Computed values

According to PBEsol, BaRhO6I [P312] (remark: without LO-TO splitting) has a highest phonon wavenumber at q = 0 (without LO–TO splitting) of 648 1/cm. At the GAM level, In5Sb3Se3 [Pmm2] (remark: without LO-TO splitting) shows a highest phonon wavenumber at q = 0 (without LO–TO splitting) of 209 1/cm. At the r2SCAN+rVV10 level, IrLaPt [Imma] shows a formation energy per atom of -0.95 eV/atom. According to r2SCAN, Au₃Cu [Pm3̄m] (+1% biaxial strain in the (110) plane) (remark: without LO-TO splitting) has a highest phonon wavenumber at q = 0 (without LO–TO splitting) of 159 1/cm. According to PBEsol, Mg2ZnCdPt2O8 [Imm2] has a directional harmonic mean hole mass ⟨1/mh*⟩⁻¹ of 1.783 m₀, a VRH shear modulus G of 48.83 GPa, a polycrystalline Young's modulus (Hill) of 131.8 GPa, an ω_max(Γ) of the simulation cell of 668.8 1/cm, a formation energy referenced to the Imma phases of MgZnPtO₄ and MgCdPtO₄ of 11.73 meV atom⁻¹ and a ν_VRH of 0.350. At the LDA level, Rb2AlH5 [P4/mmm] (remark: without LO-TO splitting) shows a highest phonon wavenumber at q = 0 (without LO–TO splitting) of 1480 1/cm. According to r2SCAN, AlNi₄ZnZr₂ [P3̄m1] has a formation energy per atom of -0.53 eV/atom. At the SevenNet-0 (machine-learned potential) level, RuP4 [C2221] shows a VRH shear modulus G of 30.51 GPa, a polycrystalline Young's modulus (Hill) of 85.32 GPa, a ν_VRH of 0.398, a vL (polycrystal) of 6.150 km/s, a speed of sound (shear waves, polycrystal) of 2.528 km/s and a Debye temperature from elastic constants of 340.5 K. At the vdW-DF3-opt1 level, RhSc₃Zn₂ [P4/mmm] shows a N(E) within ~0.2 eV of EF of 0.757 states/eV per atom. According to HSEsol, AgBr₃Pb [Pm] has a theoretical band gap of 3.26 eV. At the HSE06 level, Hf₂MgPt₂ [Immm] shows a N(E) within ~0.2 eV of EF of 0.385 states/eV per atom. At the HSE06 level, CSi₃ [P3̄m1] (+2% uniaxial strain along [11-20]) shows a theoretical band gap of 0.00 eV. At the r2SCAN+rVV10 level, CoCuInNi [Pmmm] shows a net magnetization of 0.39 μB per atom. According to r2SCAN, CMgZr₃ [Pm3̄m] has a N(E) within ~0.2 eV of EF of 0.480 states/eV per atom. According to r2SCAN, Al₅CuMo₂ [P4/mmm] has a lattice constant a of 3.757 Å, a unit-cell parameter c of 8.217 Å, a crystal density of 5.590 g/cc and an average nearest-neighbor distance ⟨dNN⟩ of 2.656 Å. At the PET-OMAD-S (machine-learned potential) level, CsPSSe₂ [Immm] shows an average volume per atom of 31.7 Å^3/atom.